GGA-PBE gives Be2Cr (space group P63/mmc, hexagonal) ((10-10)-plane biaxial strain: -2.4%) (remark: doubtful) a volume per atom of 8.5 Å³ per atom.
DFT-LDA gives SnGeSeTe (space group P4/mmm, tetragonal) a lowest zone-centre optic mode frequency (negative when imaginary) of -109.2 cm^-1.
SevenNet-l3i5 (machine-learned potential) predicts that VMo2Si6 (space group Fmmm, orthorhombic) has a formation enthalpy of -0.48 eV/atom.
r²SCAN gives ZrWTe8 (space group P422, tetragonal) a near-Fermi-level density of states (DOS, window half-width ≈ 0.2 eV) of 0.288 states/eV per atom.
SCAN gives Sn2Si3Ge5 (space group I-4m2) a volume per atom of 24.0 Å³ per atom.
DFT-LDA predicts that V2CSi (space group Pmmn, orthorhombic) (pressurized to 3 GPa) has a volume per atom of 11.1 Å³ per atom.
GGA-PBEsol predicts that PdAuIn8 (space group C222, orthorhombic) has a theoretical band gap of 0.00 eV.
r²SCAN gives TaPt7Si8 (space group Pm, monoclinic) a formation enthalpy of -0.63 eV/atom.